[vdW-DF3-opt1] Ta4W2Mo3 [P-3m1], chromium incorporated on the molybdenum sublattice (8-fold site), sublattice concentration 1/12: mean density of states in a window of roughly ±0.4 eV centred on EF = 0.607 states/eV per atom
[BEEF-vdW] LaZr4Se8 [R-3m], Te substituting for Se (3-fold site), 1 in 16: mean density of states in a window of roughly ±0.4 eV centred on EF = 0.464 states/eV per atom